First-principles data

the reaction BHF2* → BHF* + F* on Ru(0001) by r²SCAN+rVV10//rev-vdW-DF2 (remark: the same calculation in rev-vdW-DF2 missed its lab check; a reactant or product has no intact minimum) -> activation energy from the adsorbed reactant 0.73 eV, transition-state energy referenced to the vapor-phase reactant -0.57 eV
reaction MoCp(CO)2(NO)* → MoCp(CO)(NO)* + CO* on Mo(110) by rev-vdW-DF2 (remark: this method missed its lab check; it probably has a faster way to split) -> activation energy from the adsorbed reactant 0.55 eV, transition-state energy referenced to the vapor-phase reactant -5.59 eV